{"compound": "a-HfO2 on monolayer WSe2", "system": "W atom (bonded to 1 H at 1.88 Å and 5 Se at 2.49 to 2.53 Å; bonded to the added H; 3.1 Å into the monolayer WSe2 from the other interface) at a Se vacancy with added 2 H (charge -1; spin moment 1 μB; 2.0 Å into the monolayer WSe2 from the interface) in a stack", "method": "PBEsol ΔSCF on HSE06+D3(BJ) geometries", "remark": "atoms' shifts narrowly missed their lab check; one small model of the interface", "initial-state part of the W 4f shift (relative to the mean line inside the monolayer WSe2 without the defect) [eV]": -0.51, "final-state (screening) part of the W 4f shift (relative to the mean line inside the monolayer WSe2 without the defect) [eV]": 0.00}